Compound  Space group  System  Method  Resistivity times mean free path, ρλ (along c) [10⁻¹⁶ Ω m²]
SrRuSn3  I4mm  -  PBEsol  16.42
BaCuSnGe2  I4mm  -  r2SCAN  65.59
YZnP  P-6m2  -  r2SCAN  86.16
ScSbTe  P4/nmm  constrained to the ScSbSe lattice  PBEsol  46.93